Simulation summary

| compound | case | functional | remark | overall mean magnitude of the ⁷¹Ga NMR quadrupolar coupling C_Q [MHz] | average absolute ⁷¹Ga NQCC (C_Q) across the 21 sites bonded to 4 O atoms [MHz] | average absolute ⁷¹Ga NQCC (C_Q) across the 3 sites bonded to 5 O atoms [MHz] |
|---|---|---|---|---|---|---|
| InGaZnO4 (amorphous, low density, 5.53 g/cm³) | 24 Ga atoms, quenched sample no. 5, free of defects | r²SCAN | such values missed their lab check; a learned potential made the glass | 17.3 | 17.5 | 16.0 |